Simulation summary

formula; symmetry; method; remark; result
Mg6Pd2Zn; P-3m1; PBEsol; -; "elastic constant C33 125.9 GPa; elastic constant C44 21.58 GPa; Poisson's ratio (Hill average) 0.312; longitudinal speed of sound in a polycrystal 4.785 km/s; transverse speed of sound in a polycrystal 2.500 km/s; elastic Debye temperature 320.1 K"
GaPd3Ca2; R-3m; HSE06; -; "elastic constant C33 167.4 GPa; elastic constant C44 21.75 GPa; Poisson's ratio (Hill average) 0.323"
PdRuTi4; P4/mmm; PBEsol; -; "elastic constant C33 225.0 GPa; elastic constant C44 92.42 GPa; Poisson's ratio (Hill average) 0.289; longitudinal speed of sound in a polycrystal 6.144 km/s; transverse speed of sound in a polycrystal 3.345 km/s; elastic Debye temperature 449.7 K"
BaGeAs2; I-42d; r2SCAN; -; "elastic constant C33 45.30 GPa; elastic constant C44 17.32 GPa; Poisson's ratio (Hill average) 0.301; longitudinal speed of sound in a polycrystal 3.667 km/s; transverse speed of sound in a polycrystal 1.955 km/s; elastic Debye temperature 212.8 K"
IrSc6As2; P-62m; PBEsol; -; "elastic constant C33 130.3 GPa; elastic constant C44 66.26 GPa; Poisson's ratio (Hill average) 0.293; longitudinal speed of sound in a polycrystal 5.167 km/s; transverse speed of sound in a polycrystal 2.795 km/s; elastic Debye temperature 344.5 K"
ZnRu2O6; P42/mnm; PBEsol; -; "elastic constant C33 417.2 GPa; elastic constant C44 95.69 GPa; Poisson's ratio (Hill average) 0.336"
Zr4TiIn3; I4/mmm; PBEsol; -; "elastic constant C33 150.9 GPa; elastic constant C44 76.99 GPa; Poisson's ratio (Hill average) 0.299; longitudinal speed of sound in a polycrystal 4.741 km/s; transverse speed of sound in a polycrystal 2.537 km/s; elastic Debye temperature 306.8 K"
Ga6LaCa2; P6/mmm; r2SCAN; -; "elastic constant C33 94.35 GPa; elastic constant C44 36.26 GPa; Poisson's ratio (Hill average) 0.190; longitudinal speed of sound in a polycrystal 4.897 km/s; transverse speed of sound in a polycrystal 3.030 km/s; elastic Debye temperature 348.3 K"
Ta4WC5; I4/mmm; PBEsol; -; "elastic constant C33 770.7 GPa; elastic constant C44 169.5 GPa; Poisson's ratio (Hill average) 0.247; longitudinal speed of sound in a polycrystal 6.561 km/s; transverse speed of sound in a polycrystal 3.804 km/s; elastic Debye temperature 568.7 K"
Ga2CdSiAs4; I-42m; PBEsol; -; "elastic constant C33 98.43 GPa; elastic constant C44 49.27 GPa; highest zone-centre vibration of the computed cell 385.9 cm⁻¹; Poisson's ratio (Hill average) 0.266; longitudinal speed of sound in a polycrystal 4.779 km/s; transverse speed of sound in a polycrystal 2.697 km/s"
PtAg3; P-6m2; PBEsol; -; "elastic constant C33 241.6 GPa; elastic constant C44 32.40 GPa; Poisson's ratio (Hill average) 0.353"
Ir2Ti2Ca; I4/mmm; PBEsol; -; "elastic constant C33 220.9 GPa; elastic constant C44 37.73 GPa; Poisson's ratio (Hill average) 0.381; longitudinal speed of sound in a polycrystal 4.523 km/s; transverse speed of sound in a polycrystal 1.985 km/s; elastic Debye temperature 250.1 K"
Ti4C2AsP; P-6m2; PBEsol; -; "elastic constant C33 327.4 GPa; elastic constant C44 167.2 GPa; Poisson's ratio (Hill average) 0.301; longitudinal speed of sound in a polycrystal 7.577 km/s; transverse speed of sound in a polycrystal 4.041 km/s; elastic Debye temperature 578.2 K"
SnRhIrLaP; P4/nmm; PBEsol; -; "elastic constant C33 239.8 GPa; elastic constant C44 73.49 GPa; Poisson's ratio (Hill average) 0.303; longitudinal speed of sound in a polycrystal 4.905 km/s; transverse speed of sound in a polycrystal 2.606 km/s; elastic Debye temperature 328.2 K"
ZnCo2Si; Cmmm; PBEsol; doubtful: it relaxed to a cell whose proportions differ from the given one's by over 8%; "elastic constant C33 222.7 GPa; elastic constant C44 137.9 GPa; Poisson's ratio (Hill average) 0.306; longitudinal speed of sound in a polycrystal 6.362 km/s; transverse speed of sound in a polycrystal 3.365 km/s; elastic Debye temperature 506.8 K"
Hf4RhCu; P4/mmm; PBEsol; -; "elastic constant C33 191.9 GPa; elastic constant C44 77.47 GPa; Poisson's ratio (Hill average) 0.312; longitudinal speed of sound in a polycrystal 4.109 km/s; transverse speed of sound in a polycrystal 2.150 km/s; elastic Debye temperature 272.1 K"
NbW6CN6; P3m1; PBEsol; -; "elastic constant C33 773.6 GPa; elastic constant C44 142.9 GPa; Poisson's ratio (Hill average) 0.290"
PdY2As2; P63mc; PBEsol; -; "elastic constant C33 105.4 GPa; elastic constant C44 61.09 GPa; Poisson's ratio (Hill average) 0.290; longitudinal speed of sound in a polycrystal 4.835 km/s; transverse speed of sound in a polycrystal 2.628 km/s; elastic Debye temperature 315.6 K"
YPd5Sn; P4/mmm; PBEsol; -; "elastic constant C33 190.3 GPa; elastic constant C44 69.07 GPa; Poisson's ratio (Hill average) 0.339"
Pt2ZrHf; P4mm; r2SCAN; -; "elastic constant C33 221.5 GPa; elastic constant C44 36.17 GPa; Poisson's ratio (Hill average) 0.353; longitudinal speed of sound in a polycrystal 3.785 km/s; transverse speed of sound in a polycrystal 1.805 km/s; elastic Debye temperature 226.0 K"
InPt8; I4/mmm; PBEsol; -; "elastic constant C33 328.8 GPa; elastic constant C44 92.41 GPa; Poisson's ratio (Hill average) 0.370; longitudinal speed of sound in a polycrystal 4.228 km/s; transverse speed of sound in a polycrystal 1.918 km/s; elastic Debye temperature 258.7 K"
Sn2SiGe3; I-4m2; PBEsol; -; "elastic constant C33 94.59 GPa; elastic constant C44 44.99 GPa; Poisson's ratio (Hill average) 0.248; Vickers hardness (empirical estimate) 5.457 GPa; longitudinal speed of sound in a polycrystal 4.571 km/s; transverse speed of sound in a polycrystal 2.647 km/s"
AlZn4Pt2Si; P-6m2; PBEsol; -; "elastic constant C33 265.1 GPa; elastic constant C44 34.69 GPa; Poisson's ratio (Hill average) 0.335; longitudinal speed of sound in a polycrystal 4.699 km/s; transverse speed of sound in a polycrystal 2.340 km/s; elastic Debye temperature 316.6 K"
InCaCsBr6; P312; PBEsol; -; "elastic constant C33 12.19 GPa; elastic constant C44 5.02 GPa; Poisson's ratio (Hill average) 0.346; longitudinal speed of sound in a polycrystal 2.220 km/s; transverse speed of sound in a polycrystal 1.078 km/s; elastic Debye temperature 105.6 K"
Al3Ru4Mo; I4/mmm; PBEsol; -; "elastic constant C33 407.4 GPa; elastic constant C44 110.6 GPa; Poisson's ratio (Hill average) 0.291; longitudinal speed of sound in a polycrystal 6.727 km/s; transverse speed of sound in a polycrystal 3.652 km/s; elastic Debye temperature 509.4 K"
AuNbHf; P4/nmm; PBEsol; -; "elastic constant C33 256.6 GPa; elastic constant C44 59.16 GPa; Poisson's ratio (Hill average) 0.337; longitudinal speed of sound in a polycrystal 4.186 km/s; transverse speed of sound in a polycrystal 2.074 km/s; elastic Debye temperature 263.0 K"
In4Ti2Ca; I4/mmm; PBEsol; -; "elastic constant C33 117.9 GPa; elastic constant C44 48.73 GPa; highest zone-centre vibration of the computed cell 207.7 cm⁻¹; Poisson's ratio (Hill average) 0.260; longitudinal speed of sound in a polycrystal 4.527 km/s; transverse speed of sound in a polycrystal 2.577 km/s"
CaMg2CdTe2Se2; I4/mmm; PBEsol; -; "elastic constant C33 105.4 GPa; elastic constant C44 26.50 GPa; highest zone-centre vibration of the computed cell 210.4 cm⁻¹; Poisson's ratio (Hill average) 0.263; longitudinal speed of sound in a polycrystal 4.328 km/s; transverse speed of sound in a polycrystal 2.455 km/s"
ScY2Mg3; P4/mmm; PBEsol; -; "elastic constant C33 57.12 GPa; elastic constant C44 43.15 GPa; Poisson's ratio (Hill average) 0.290"
Ni4Cu3Al; I4/mmm; PBEsol; -; "elastic constant C33 223.0 GPa; elastic constant C44 131.9 GPa; Poisson's ratio (Hill average) 0.332; longitudinal speed of sound in a polycrystal 5.840 km/s; transverse speed of sound in a polycrystal 2.932 km/s; elastic Debye temperature 440.5 K"
AgNaF2; R-3m; PBEsol; -; "elastic constant C33 156.5 GPa; elastic constant C44 1.85 GPa; Poisson's ratio (Hill average) 0.402"
Ag5Cu; P4/mmm; PBEsol; -; "elastic constant C33 137.2 GPa; elastic constant C44 49.84 GPa; Poisson's ratio (Hill average) 0.389; longitudinal speed of sound in a polycrystal 3.942 km/s; transverse speed of sound in a polycrystal 1.683 km/s; elastic Debye temperature 225.8 K"